1. CaSnO₃/PbGe₀.₇₅Ti₀.₂₅O₃ heterojunction grown on GdScO₃(001): a dielectric-dependent hybrid + SOC hole barrier from the first layer into the second -1.77 eV, calculated first layer's gap 4.95 eV, calculated second layer's gap 2.44 eV
2. β-Al₀.₂₅In₀.₂₅Ga₁.₅O₃/β-Al₀.₅In₀.₂₅Ga₁.₂₅O₃ heterojunction grown on β-Al₀.₅In₀.₂₅Ga₁.₂₅O₃(2̄01): a dielectric-dependent hybrid + SOC (remark: this method failed a lab check: barrier for holes) hole barrier from the first layer into the second -0.0467 eV
3. GaN/Ga₀.₄₃₇₅Al₀.₅₆₂₅N heterojunction grown on GaN(101̄0): HSE06 + SOC (remark: this method failed a lab check: barrier for holes) hole barrier from the first layer into the second 0.341 eV
4. GaAs/Cd₀.₅₆₂₅Zn₀.₄₃₇₅S heterojunction grown on GaAs(110): HSE06 + SOC hole barrier from the first layer into the second 1.52 eV, calculated first layer's gap 1.30 eV, calculated second layer's gap 2.50 eV
5. β-Al₀.₂₅In₀.₂₅Ga₁.₅O₃/β-Ga₁.₂₅Al₀.₇₅O₃ heterojunction grown on β-Ga₂O₃(010): a dielectric-dependent hybrid + SOC (remark: this method failed a lab check: barrier for holes) hole barrier from the first layer into the second 0.00791 eV
6. La0.5Bi0.5ScO3/SrZrO3 on La0.5Bi0.5ScO3(001): a dielectric-dependent hybrid + SOC hole barrier from the first layer into the second 1.19 eV, calculated first layer's gap 3.84 eV, calculated second layer's gap 5.88 eV
7. NaSb₀.₂₅Nb₀.₇₅O₃/NaSbO₃ heterojunction grown on SrTiO₃(001): a dielectric-dependent hybrid + SOC hole barrier from the first layer into the second 0.416 eV, calculated first layer's gap 3.75 eV, calculated second layer's gap 3.31 eV
8. Si0.03125Ge0.96875/ZnSe0.5625Te0.4375 on In0.125Ga0.875As(110): HSE06 + SOC hole barrier from the first layer into the second 0.948 eV, calculated first layer's gap 0.546 eV, calculated second layer's gap 1.94 eV
9. LaScO₃/CaSnO₃ heterojunction grown on NdScO₃(001): a dielectric-dependent hybrid + SOC hole barrier from the first layer into the second 0.781 eV, calculated first layer's gap 6.18 eV, calculated second layer's gap 4.69 eV
10. β-In₀.₂₅Al₀.₇₅GaO₃/β-Al₁.₅In₀.₂₅Ga₀.₂₅O₃ heterojunction grown on β-AlGaO₃(2̄01): a dielectric-dependent hybrid + SOC (remark: this method failed a lab check: barrier for holes) hole barrier from the first layer into the second 0.219 eV
11. β-In0.25Ga1.75O3/β-Al1.25In0.25Ga0.5O3 on β-Al0.25In0.25Ga1.5O3(010): a dielectric-dependent hybrid + SOC (remark: this method failed a lab check: barrier for holes) hole barrier from the first layer into the second 0.0936 eV
12. Al0.0625Ga0.9375N/Al0.625Ga0.375N on AlN(0001): HSE06 + SOC (remark: this method failed a lab check: barrier for holes) hole barrier from the first layer into the second 0.540 eV
13. CaSnO₃/PbTiO₃ heterojunction grown on LSAT(001): a dielectric-dependent hybrid + SOC hole barrier from the first layer into the second -2.02 eV, calculated first layer's gap 5.33 eV, calculated second layer's gap 2.30 eV
14. β-Al₀.₅In₀.₂₅Ga₁.₂₅O₃/β-Al₁.₅In₀.₂₅Ga₀.₂₅O₃ heterojunction grown on β-Ga₂O₃(2̄01): a dielectric-dependent hybrid + SOC (remark: this method failed a lab check: barrier for holes) hole barrier from the first layer into the second 0.343 eV
15. BiGaO3/NaSbO3 on CaTiO3(001): a dielectric-dependent hybrid + SOC hole barrier from the first layer into the second 1.92 eV, calculated first layer's gap 3.49 eV, calculated second layer's gap 3.93 eV
16. β-In₀.₂₅Al₀.₇₅GaO₃/β-AlGaO₃ heterojunction grown on β-Ga₂O₃(2̄01): a dielectric-dependent hybrid + SOC (remark: this method failed a lab check: barrier for holes) hole barrier from the first layer into the second 0.238 eV